{"formula": "wurtzite ZnO", "sg": "P63mc", "case": "interstitial Li atom next to Cu on the Zn site, charge +1, spin 1/2, about C1 symmetry, nucleus: O with 1 Cu at 1.96 Å and 3 Zn at 2.00 to 2.02 Å, 1.96 Å from the atom with the most spin", "xc": "DFT-HSE06", "p-orbital spin population in the atom's PAW sphere [electrons]": 0.066}
{"formula": "AlN(10-10), with one NH2 on each top Al and one H on each top N", "case": "C atom (in C5H7O2, which has no bond to the surface; bonded to O and 2 C; one of 2 alike) of reacted acetylacetone (enol) (split into C5H7O2 (with no bond to the surface) and H (on N)), coverage 1.08 per nm²", "xc": "r²SCAN on r²SCAN+rVV10 geometries", "remark": "other products may be lower", "ground-state Bader charge of C [e]": 0.72, "q_Bader(C) with the core hole (hole charge included) [e]": -0.38, "increase in the adsorbate's Bader electron population with the core hole (an overestimate of the charge transfer)": 0.12}
{"formula": "diamond cubic Si", "case": "interstitial Cr atom next to a Ga substitutional, charge 0, spin 5/2, about C3v symmetry, nucleus: Si with 4 Si at 2.36 Å, 4.53 Å from the atom with the most spin, mean of 3 alike", "xc": "PBEsol on HSE06 geometries", "remark": "the isotropic part lacks core polarization", "isotropic hyperfine interaction with the ²⁹Si nucleus [MHz]": -4.35, "²⁹Si anisotropic hyperfine parameter b (with A∥ = a + 2b) [MHz]": -0.13}
{"formula": "Zn on Hf's site near the interface of amorphous HfO2 on amorphous In3GaZn2O8", "case": "0.9 Å into the amorphous HfO2 from interface 2, at a site bonded to 8 O, Fermi level at the VBM of amorphous In3GaZn2O8, against hcp Zn and hcp Hf", "xc": "DFT-HSE06", "remark": "one site in one model; includes a wider rearrangement of the stack; not converged with the cell's size; a hybrid's energy for a metal is a doubtful reference; not checked against measurements", "formation energy of the +2 charge state [eV]": 7.17}
{"formula": "CH3C(CH)(O)O/Ir(100)", "xc": "rev-vdW-DF2", "net adsorbate charge (Bader partitioning of the electron density) [e]": -0.98, "Δφ on adsorption at 1.19 nm² per adsorbate [eV]": -0.47, "wavenumber of the stiffest harmonic adsorbate mode [cm⁻¹]": 3044}
{"formula": "Ni2Si", "sg": "Pnma", "case": "Sc migration by the vacancy mechanism, on Ni's site, paired with a vacancy of Ni, axes b < a < c", "xc": "DFT-r2SCAN", "remark": "not checked against measurements; activation energies built on it missed their lab check", "Em along [100] [eV]": 1.98, "upper estimate of the hopping barrier for two-dimensional migration within the (001) plane [eV]": 2.01, "upper-bound activation energy for migration in three dimensions [eV]": 2.29, "E_saddle,max (solute hops) − E_min (solute–vacancy pair) [eV]": 1.98}
{"formula": "gaseous GeH3(OH)", "case": "name: hydroxygermane", "xc": "binary-encounter-Bethe (BEB) theory on G0W0 levels//ωB97X-D3(BJ)", "remark": "not checked against measurements", "Maxwellian EII rate coefficient at kT_e = 2 eV [m³/s]": 9.4e-17, "Maxwellian EII rate coefficient at kT_e = 3 eV [m³/s]": 9.8e-16, "Maxwellian EII rate coefficient at kT_e = 5 eV [m³/s]": 7.5e-15, "Maxwellian EII rate coefficient at kT_e = 10 eV [m³/s]": 4.3e-14}
{"formula": "In-Ga-Zn oxide (amorphous, 2:3:1 metal atomic ratio)", "case": "O atom (bonded to 1 In, 1 Ga and 2 Zn; 2.93 Å from the defect) at an O vacancy with one H 2.5 Å away (charge -1; as H on metal; the missing O was bonded to 2 Ga and 1 Zn; the metals nearest to the vacant site are Ga at 1.4 Å, Zn at 1.6 Å, Ga at 2.9 Å, Ga at 3.4 Å and Zn at 3.4 Å)", "xc": "DFT-r2SCAN", "remark": "not checked against measurements; a learned potential made the glass; metals trap two of the electrons, and in HSE06 such forms are almost never as stable as charge +1; without the cell's charged background, about 0.2 eV higher per unit of positive charge; with the core hole its sign may differ", "O 1s XPS binding energy shift (initial-state approximation) referenced to the mean of all O sites in the defect-free film [eV]": 0.44, "ΔEB(O 1s, initial state) with respect to the same site in the defect-free cell [eV]": -0.07}
{"formula": "O3* → O2* + O* on Ru(0001) precovered with 2.9 PF3/nm²", "case": "1.02 nm² of surface per periodic cell", "xc": "rev-vdW-DF2", "remark": "not checked against measurements; an adsorbed state may be short-lived; only a state on top of the layer, and a chemisorbed one may have been missed; it may split as it lands", "ΔE_rxn (species adsorbed separately) [eV]": -6.42}
{"formula": "diffusion of the pair of substitutional Ni and a vacancy on Ti sites along the (131) twin boundary in C54 TiSi2", "case": "with a the shortest axis and c the longest", "xc": "DFT-PBEsol", "remark": "not checked against measurements", "segregation energy relative to the same defect in bulk TiSi2 (negative = favourable) [eV]": -1.38}
{"formula": "amorphous HfO2 with 6.7 F per nm²", "case": "surface Hf atom (bonded to 3 F and 3 O, and to Cl of the adsorbate; 2.6 Å below the adsorbate-free surface's top heavy atom) beside intact adsorbed TiCl4, coverage 0.84 per nm²", "xc": "r²SCAN ΔSCF on r²SCAN+rVV10 geometries", "remark": "its lab check passed, but had no case like this; one small patch, and a learned potential made the glass; the surface is metastable, as it has a lower form; its calibration, in a metal, may not carry over; a bond of the surface opens; less sure for a transition metal in a compound", "Hf 4f7/2 BE (vs. E_vac of the adsorbate-free surface, one-point calibration to experiment) [eV]": 22.25}
{"formula": "amorphous In-Ga-Zn oxide (In:Ga:Zn = 2:1:2)", "case": "In atom (bonded to 4 O; 3.82 Å from the defect) at an O vacancy (charge 0; the missing O was bonded to 1 In, 1 Ga and 1 Zn; nearest metals Ga at 1.7 Å, Zn at 1.8 Å, Zn at 2.6 Å, In at 2.9 Å and Ga at 3.7 Å)", "xc": "DFT-r2SCAN", "remark": "such values missed their lab check, which had only other elements; a learned potential made the glass", "¹¹⁵In NQCC (C_Q) [MHz]": 210, "η (EFG)": 0.52}
{"formula": "gaseous Fe(C4H6)", "case": "name: (butadiene)iron", "xc": "G0W0@ωB97X-D3(BJ)//ωB97X-D3(BJ)", "remark": "not checked against measurements", "binding energy of occupied level 7, counted from the highest, with levels of like energy grouped [eV]": 10.9, "binding energy of occupied level 8, counted from the highest, with levels of like energy grouped [eV]": 11.2, "binding energy of occupied level 9, counted from the highest, with levels of like energy grouped [eV]": 11.4, "binding energy of occupied level 10, counted from the highest, with levels of like energy grouped [eV]": 11.6, "binding energy of occupied level 11, counted from the highest, with levels of like energy grouped [eV]": 11.8, "binding energy of occupied level 12, counted from the highest, with levels of like energy grouped [eV]": 12.0}
{"formula": "an Al dangling bond (backed by three N) near the interface of Si3N4 on the polar faces of Al0.25Ga0.75N", "case": "0.7 Å into the Al0.25Ga0.75N from interface 1, the metal face, (0001), of Al0.25Ga0.75N against Si3N4, total charge 0, reaction: Al-H → bare Al + H on a nearby anion", "xc": "DFT-r2SCAN", "remark": "one path at one site in one model; only H's modes are counted; not checked against measurements", "zero-point energy contribution to the forward reaction barrier for hydrogen (¹H) [eV]": -0.056, "ZPE correction to the forward barrier (D) [eV]": -0.040, "change in reverse barrier height due to zero-point energy, H case [eV]": -0.131, "zero-point energy correction to the reverse barrier for deuterium [eV]": -0.092, "zero-point energy of the products minus that of the reactants, with hydrogen [eV]": 0.074, "change in reaction energy due to zero-point energy, deuterated [eV]": 0.053}
{"formula": "Q³ α-cristobalite SiO2(101) surface (4.9 SiOH nm⁻²)", "case": "band of the O-H stretch of weakly hydrogen-bonded OH bonded to Si (2 modes per cell) at the reacting site before the step O-MoCl4* + BEt3 → O-MoEtCl3* + BEt2Cl (earlier: MoCl5 binds at O-H and loses Cl as HCl), cell covering 1.6 square nanometres", "xc": "r²SCAN+rVV10", "remark": "such values missed their lab check in r2SCAN+rVV10", "intensity-weighted centroid of the harmonic frequencies [cm⁻¹]": 3678, "harmonic wavenumber after deuteration (H → D) [cm⁻¹]": 2679}
{"formula": "ZrO2 in the tetragonal P42/nmc structure with Ho replacing 18.8% of the cations, charge-balanced by vacancies on 4.69% of the O sites", "case": "unstressed, disorder represented by a single Zr26Ho6O61 quasirandom cell", "xc": "r²SCAN+rVV10", "remark": "not checked against measurements; nearer to cubic than to tetragonal; 4f levels left out", "calculated Eg (counting any defect levels) [eV]": 4.27}
{"formula": "otherwise H-covered Ge(001)-2×1", "case": "reaction Si2H6(g) → SiH3* + SiH3* (dissociative adsorption; SiH3 goes to the Ge atom and SiH3 to the B atom) at the two atoms of one dimer (bare Ge and bare B), 2.56 nm² cell", "xc": "rev-vdW-DF2//r²SCAN+rVV10", "remark": "not checked against measurements; its electronic state is in doubt", "overall reaction energy, from the separated reactants to the product [eV]": -1.78}
{"formula": "amorphous indium-gallium oxide (2:1 In:Ga)", "case": "In atom (bonded to 6 O at 2.12 to 2.36 Å) (the higher in coupling of 2 such), pristine structure from quench run 3", "xc": "HSE06 on r²SCAN geometries", "remark": "such values missed their lab check, which had only other elements; a learned potential made the glass", "¹¹⁵In NQCC (C_Q) [MHz]": 191}
{"formula": "Al2O3 on As-terminated GaAs(001)", "case": "As atom (bonded to 1 As at 2.48 Å, 2 Ga at 2.49 to 2.57 Å and 1 Al at 2.72 Å; 2.5 Å from the defect's centre; 0.9 Å into the GaAs from the interface) at an As dangling bond (backed by two Ga and one Al) (charge +1; 1.0 Å into the GaAs from the interface) in a stack", "xc": "PBEsol ΔSCF on HSE06 geometries", "remark": "atoms' shifts narrowly missed their lab check; one small model of the interface", "As 3d chemical shift relative to the same atom in the absence of the defect [eV]": 1.12, "ΔEB^initial(As 3d) vs. the same atom without the defect [eV]": 1.14, "final-state component of the As 3d CLS vs. the same atom in the defect-free cell [eV]": -0.02}
{"formula": "HfZrO4", "sg": "P21", "case": "Ba on Zr's site, an ordered alloy", "xc": "r²SCAN with HSE06 band edges + a polaron self-interaction correction", "remark": "a charge may not be stable; such peaks were too low in GaN", "peak photon energy emitted if electron capture by the -1 charge state is radiative [eV]": 2.93}
{"formula": "4H-SiC", "sg": "P63mc", "case": "C self-interstitial next to P on the Si site, minimum-energy configuration at every charge state", "xc": "DFT-r2SCAN", "remark": "not checked against measurements", "P_min (q = 0), lowest principal value of the elastic dipole tensor Pij (P > 0 for expansion) [eV]": 1.9, "middle principal value of the elastic dipole tensor Pij at q = 0 (positive = expands the crystal) [eV]": 4.8, "maximum eigenvalue of the elastic dipole tensor Pij for q = 0 (positive = expansive) [eV]": 35.6}
{"formula": "normal spinel MgAl2O4", "case": "interstitial Ta atom", "xc": "DFT-HSE06", "remark": "a lower state may be missing; spin-orbit coupling matters here, and is left out; less sure for a partly filled d or f shell; the host's gap may be too narrow; this method missed its lab check", "transition level ε(+1/0) measured from the VBM [eV]": 6.08, "transition level ε(+1/0) measured down from the CBM [eV]": 1.10, "transition level ε(0/−1) measured from the VBM [eV]": 6.77, "transition level ε(0/−1) measured down from the CBM [eV]": 0.41}
{"formula": "AlCl adsorbed on Al/Ru-terminated RuAl(110)", "xc": "detailed balance with unit sticking on rev-vdW-DF2", "remark": "this method missed its lab check on binding energies", "lg(k_des/s⁻¹) at T = 200 °C": -15.5, "lg(k_des/s⁻¹) at T = 300 °C": -10.1, "lg(k_des/s⁻¹) at T = 400 °C": -6.3}
{"formula": "gaseous CuCl2", "case": "name: copper dichloride", "xc": "binary-encounter-Bethe (BEB) theory on G0W0 levels//ωB97X-D3(BJ)", "remark": "not checked against measurements", "peak electron-impact total ionization cross section (TICS) [Å²]": 9.46, "electron energy at the peak of the ionisation cross section [eV]": 81}
{"formula": "gaseous ZrF4(PH3)", "case": "name: tetrafluoro(phosphine)zirconium", "xc": "PBE0-D3(BJ)//ωB97X-D3(BJ)", "remark": "not checked against measurements; another form is lower in this method", "adiabatic electron affinity (AEA) with the anion as a loose complex of fragments [eV]": 0.33, "vertical photodetachment energy of the anion (loosely associated fragments) [eV]": 2.08}
{"formula": "hydrogen-passivated Si0.5Ge0.5(100)-2×1 surface with a single H bonded to every dimer atom", "case": "etch step (*Ge)SiH3 + *Ge-H → *Ge + *Ge + SiH4(g) (SiH4 leaving, with a neighbour's H; once the site has reacted with 2 H2), reacting Si initially has nearest neighbors H at 1.48, 1.48 and 1.49 Å and Ge at 2.39 Å and loses its bond to the one at 2.39 Å, 1.22 nm² cell", "xc": "HSE06-D3(BJ)//r²SCAN+rVV10 with a ωB97M-V cluster correction", "remark": "r2SCAN+rVV10 missed its lab check on barriers; one random arrangement of the alloy", "Ea [eV]": 1.60}
{"formula": "fluorinated α-Al2O3(1-102), with 8.2 terminal F and 8.2 bridging F per nm²", "case": "band of the Al-F stretch of F bonded to Al (the higher in wavenumber of 2 such; one mode per cell), cell covering 1.2 square nanometres", "xc": "DFT-PBEsol", "remark": "such values missed their lab check in r2SCAN+rVV10", "ν̃_harm [cm⁻¹]": 920}
{"formula": "V_O near the Al2O3/GaN(0001) interface", "case": "1.1 Å into amorphous Al2O3 from interface 2 (N face, (000-1), of GaN)", "xc": "DFT-HSE06", "remark": "one site in one model; one charge is only metastable; the glass itself may hold the carrier; the defect moves or rebonds away from this site; this method missed its lab check", "trap energy ET − EV for the 0/-1 transition, with respect to the GaN valence band [eV]": 3.77, "trap energy ET − EV for the -1/-2 transition, with respect to the GaN valence band [eV]": 4.11}
{"formula": "tetragonal IrO2", "sg": "P42/mnm", "case": "In diffusion by exchange with a vacancy, substituting for Ir, as a complex with a vacant Ir site", "xc": "RPBE on r²SCAN geometries", "remark": "the same calculation in r2SCAN missed its lab check", "diffusion activation energy at constant vacancy concentration [eV]": 3.99}
{"formula": "fluorinated anatase TiO2(101) at 10.3 F/nm²", "case": "reaction Ti(HCOO)* + F* + HCOOH(g) → Ti(HCOO)2* + HF(g) at a top Ti atom (originally bonded to 4 O and 2 F), simulation cell with a 1.16 nm² cross-section parallel to the surface", "xc": "r²SCAN+rVV10", "remark": "not checked against measurements", "reaction energy ΔE for taking up the ligand [eV]": 0.27}
{"formula": "uncovered (110) face of molybdenum", "case": "Cl atom (bonded to W, and to 3 Mo of the surface; one of 2 alike) of intact adsorbed WOCl4, 0.89 nm⁻² coverage", "xc": "r²SCAN ΔSCF on r²SCAN+rVV10 geometries", "remark": "not checked against measurements; partly dissociated, with a bond stretched by over 18%; at best metastable, as a reacted form is lower", "Cl 2p3/2 BE shift (after adding the work function of the surface without adsorbates, reference: Cl attached to W in WOCl4 vapor) [eV]": -1.91, "Cl 2p3/2 BE shift, initial-state part (adsorbate-free surface WF added, reference: Cl bonded to W in gas-phase WOCl4) [eV]": 0.84, "electronic relaxation part of the work-function-corrected chlorine 2p3/2 XPS shift vs. Cl attached to W in WOCl4 vapour (Φ of the adsorbate-free surface added) [eV]": -2.75}
{"formula": "cubic InP", "sg": "F-43m", "case": "interstitial O atom, charge 0, C1 but nearly Cs symmetry, local vibrational mode: the highest of 5 found about its light atoms, mainly a stretch of P-O", "xc": "HSE06 at r²SCAN's lattice", "remark": "the defect has a further local mode, which wasn't calculated", "harmonic vibrational frequency (64-site supercell, single k-point) [cm⁻¹]": 989}